DFT results

We ran DFT (r2SCAN) on orthorhombic CaPtZn2Si (space group Imm2) and found that its V/N is 18 Å3/atom.
We ran r2SCAN+rVV10 on monoclinic Rb2MgPu2S6 (space group C2/m) and found that its V/N is 28 Å3/atom.
We ran r2SCAN shifted to the HSE06 gap on rhombohedral Rb2Ca(SeO3)2 (space group R-3m) and found that its static refractive index n(0) is 1.72, its high-frequency dielectric constant ε_∞ is 2.98, its n(589 nm) is 1.75, its birefringence Δn at long wavelengths is 0.132, its 589 nm birefringence is 0.143 and its Abbe's number is 43.
We ran DFT (r2SCAN) on CsCl-type PrHg and found that its ε″ (interband, 3 eV) is 12 and its ε″ (interband, 5 eV) is 6.1.
We ran r2SCAN+U+rVV10 on trigonal Cs2NaCrI6 (space group P-3m1) and found that its CBM effective mass is 2.20 mₑ.
When cubic Sc3InS (space group Pm-3m) is calculated with DFT (r2SCAN), the bulk modulus B_0 is 81 GPa.
When Sr3ScAl2O8 (space group C2/c) is calculated with DFT (r2SCAN), the effective electron mass at 8° to the c direction is 2.2 mₑ, the m_e* along b is 4.7 mₑ and the electron eff. mass (8° off the (100) normal) is 10 mₑ.
When tetragonal EuNi2Ge2 (space group I4/mmm) is calculated with DFT (r2SCAN), the logarithmic derivative of the magnetic moment with respect to volume is -0.03 and the K is 94.8 GPa.
When Sr2PdAgIn4 (space group Amm2) is calculated with DFT (r2SCAN), the shear modulus G is 23.3 GPa, the Young's modulus E is 60.1 GPa, the Poisson's ratio is 0.29, the volumetric mass density is 6.92 g/cm³, the K is 44.7 GPa and the universal anisotropy is 0.94.
We ran DFT (r2SCAN) on hexagonal Zr9Nb4O3 (space group P63/mmc) and found that its 400–700 nm absorption cross section per volume of a sphere in water in the small-particle limit is 13 μm²/μm³ and its 700–1350 nm absorption cross section per volume of a sphere in water in the small-particle limit is 4.0 μm²/μm³.
When hexagonal LaNiIr (space group P-6m2) is calculated with DFT (r2SCAN), the density of states at the Fermi level is 0.33 per eV per atom.
When tetragonal BaSrO2 (space group P4/mmm) is calculated with hybrid DFT (HSE06), the theoretical smallest direct band-gap energy E_g,dir is 3.61 eV, the theoretical E_g^SOC is 3.47 eV and the theoretical spin-orbit-corrected direct band-gap energy is 3.49 eV.
We ran DFT (r2SCAN) on orthorhombic Sr3Si5 (space group Cmcm) and found that its CIE 1976 lightness is 69, its a* value is -1, its yellowness (b*) is -2 and its CIELAB chroma C* is 3.
When NH5FeP3O10 (space group C2/c) is calculated with r2SCAN+U shifted to the HSE06 gap, the RI at 589 nm (along a) is 1.59, the n (E ∥ b, λ = 589 nm) is 1.62 and the n(589 nm, E ⊥ ab) is 1.65.
When monoclinic Mn2TaSe6 (space group C2/m) is calculated with r2SCAN+rVV10, the site-projected magnetic moment of Mn is 3.50 μ_B and the site-projected magnetic moment of Ta is 0.17 μ_B.
When monoclinic K2Na3InCl6 (space group C2/m) is calculated with r2SCAN+rVV10, the formation energy relative to the convex hull is 44 meV per atom, the cohesive energy is 3.28 eV per atom and the volumetric mass density is 2.54 g/cm³.